Simulation summary

At the r2SCAN level, Ti3C2N (P-3m1) shows a formation energy from the elements of -1.3 eV per atom.

At the r2SCAN level, FeCo4Ni7 (P-1) shows a formation energy from the elements of 0.0 eV per atom.

At the r²SCAN+rVV10 level, Sc7Pt2Te2 (Imm2) shows a formation energy from the elements of -1.1 eV per atom.

At the r2SCAN level, RbCu2S3 (Cmcm) shows a formation energy from the elements of -0.6 eV per atom.

According to r2SCAN, strontium nitride bromide (Sr2NBr) (R-3m) has a formation energy from the elements of -1.5 eV per atom.

According to vdW-DF-cx, In7Te (Cmmm) has a formation energy from the elements of 0.0 eV per atom.

At the r2SCAN level, bixbyite-type promethium(III) oxide shows a formation energy from the elements of -3.7 eV per atom.

At the r2SCAN level, MnFe5 (P4/mmm) shows a formation energy from the elements of 0.1 eV per atom.

At the r2SCAN level, Pd3Au2Bi (P-3m1) shows a formation energy from the elements of -0.2 eV per atom.

According to r2SCAN, Ag2GeTeS2 (Cmc2_1) has a formation energy from the elements of -0.2 eV per atom.

According to r2SCAN, CaGeTe2 (P4/mmm) has a formation energy from the elements of -0.9 eV per atom.

At the r2SCAN level, Y2Al3Si (P6/mmm) (spin polarisation off) shows a formation energy from the elements of -0.6 eV per atom.

According to r2SCAN, Hf6Rh7Al16 (Fm-3m) has a formation energy from the elements of -0.9 eV per atom.

At the rev-vdW-DF2 level, Pb6S5 (C2/m) shows a formation energy from the elements of -0.5 eV per atom.

According to r2SCAN, cubic dititanium carbide has a formation energy from the elements of -0.7 eV per atom.

According to r2SCAN, quaternary Heusler MnCoRhSn (F-43m) has a formation energy from the elements of -0.4 eV per atom.

According to r²SCAN+rVV10, Sc2GeSe (R-3m) has a formation energy from the elements of -1.4 eV per atom.

At the r2SCAN level, La4Pd3Sn4 (R3) shows a formation energy from the elements of -0.8 eV per atom.

At the r2SCAN level, BiCo2O6 (P-31m) shows a formation energy from the elements of -1.1 eV per atom.

According to HSE06, Cu2CdSiS4 (Pmn2_1) has a formation energy from the elements of -0.7 eV per atom.

According to r2SCAN, cubic PZO (Pm-3m) has a formation energy from the elements of -2.7 eV per atom.

At the r2SCAN level, MnZnGe (P4/nmm) shows a formation energy from the elements of -0.1 eV per atom.

At the r²SCAN+rVV10 level, Hg3In2Te6 (C2) shows a formation energy from the elements of -0.3 eV per atom.

At the r²SCAN+U+rVV10 level, nickel selenite (NiSeO3) (Pnma) shows a formation energy from the elements of -1.1 eV per atom. In the lab, NiSeO3 (phase not stated) shows a formation enthalpy of -135.6 kcal/mol (298 K).

At the r2SCAN level, Th3AuC (Cmcm) shows a formation energy from the elements of -0.5 eV per atom.

At the r2SCAN level, distrontium germanide (Sr2Ge) (Fm-3m) shows a formation energy from the elements of -0.6 eV per atom.

According to r2SCAN, TiMnSn4 (P6_222) has a formation energy from the elements of -0.1 eV per atom.

At the r²SCAN+rVV10 level, Bi2Sn2Te5 (P-3m1) shows a formation energy from the elements of -0.3 eV per atom.

According to r2SCAN, β-Ti3Au (spin polarisation off) has a formation energy from the elements of -0.4 eV per atom.

At the HSE06 level, In3VO6 (R-3) shows a formation energy from the elements of -1.9 eV per atom.

According to PBEsol, Cr5B3 (I4/mcm) has a formation energy from the elements of -0.5 eV per atom. Experiment gives it a formation enthalpy of -248.9 kJ/mol (tetragonal, 298 K).

At the r2SCAN level, Th5AsP4 (Immm) shows a formation energy from the elements of -1.7 eV per atom.